* tetragonal GeSi$_2$ [I4$_1$/amd], ε_[100] = +1%, uniaxial: PBEsol theoretical band gap 0.28 eV